{"compound": "MnO2", "space_group": "I4/m", "system": "temperature: 700, grain: 20", "method": "r²SCAN+U", "remark": "without scattering by spins", "largest principal value of the r2SCAN+U BTE lattice thermal conductivity tensor at 700 K [W/m-K]": 36.98, "average lattice thermal conductivity of the isotopically pure crystal at 700 K (BTE, r2SCAN+U) [W/m-K]": 20.45, "κ_ph,a (700 K, r2SCAN+U BTE) [W/m-K]": 12.16, "r2SCAN+U phonon thermal conductivity in the b direction at 700 K from the Boltzmann transport equation [W/m-K]": 12.16, "c-axis lattice thermal conductivity at 700 K from the Boltzmann transport equation with r2SCAN+U [W/m-K]": 36.98}